Computed values

compound; symmetry; functional; electron effective mass [mₑ]
layered antiperovskite Li7O2Br3; -; r2SCAN meta-GGA; 0.48
Li2Al2SeS3; C2; r2SCAN meta-GGA; 0.43
C20H28NiS6; P-1, no. 2; r2SCAN+rVV10; 2.90
Rb2 S3 Zr1; Cmcm, no. 63; r2SCAN+rVV10; 0.82
Ba2 F2 Ge1 S3; Pnma, no. 62; r2SCAN meta-GGA; 2.10
Ca2SiB2O7; P-421m; r2SCAN meta-GGA; 0.61
Cu1 Ga1 Mo2 O8; C2/c, no. 15; r2SCAN meta-GGA; 1.60
C20H18O2; P-1, no. 2; r2SCAN+rVV10; 50.00
Cu1 Ho1 S2; Pnma, no. 62; r2SCAN meta-GGA; 0.80
C10H10N2O3; P-1, no. 2; r2SCAN+rVV10; 2.40
Ba1 Cu1 Se3 Y1; Cmcm, no. 63; r2SCAN+rVV10; 0.58
KAg3Se2; C2/m; r2SCAN meta-GGA; 0.17
double perovskite Ba2YbTaO6; -; r2SCAN meta-GGA; 13.00
Cr1 Mo1 O6 Ti1; P42nm, no. 102; r2SCAN+U; 1.30
F6 Rb1 Rh1 Sr1; Imma, no. 74; r2SCAN meta-GGA; 2.20
Mg1 O9 Os2 Sr3; P-3m1, no. 164; r2SCAN meta-GGA; 2.30